First-principles data

monoclinic Y6AsP4Bi (space group #12) by LDA (VWN) → DOS near EF (about ±0.4 eV) 0.159 states/eV per atom
Lu2Os2O7 (space group Fd-3m) by LDA → DOS near EF (about ±0.4 eV) 0.691 states/eV per atom, spin polarization P close to the Fermi level -7.59 %, highest spin moment of any atom 0.267 Bohr magnetons
Ta3ReS6Se2 (space group Imm2) by mBEEF → DOS near EF (about ±0.4 eV) 0.356 states/eV per atom
trigonal VNb2Pt2S10 (space group #164) by SCAN+rVV10 → DOS near EF (about ±0.4 eV) 0.362 states/eV per atom, spin polarization P close to the Fermi level 35.06 %, highest spin moment of any atom 1.302 Bohr magnetons